Calculated properties

| Crystal | Space group | System | Theory | Remark | ⁹¹Zr quadrupole coupling constant C_Q [MHz] | EFG asymmetry (V_xx − V_yy)/V_zz |
|---|---|---|---|---|---|---|
| monoclinic ZrO₂ | P2₁/c | (Cl(O) + Hf(Zr)) complex, charge 0, spin 1/2, on the O site with 3 Zr at a mean 2.09 Å, about C1 symmetry, nucleus: Zr with 7 O at 2.06 to 2.30 Å, 3.3 Å from the atom with the most spin | HSE06 hybrid DFT | not checked against measurements | -20.8 | 0.32 |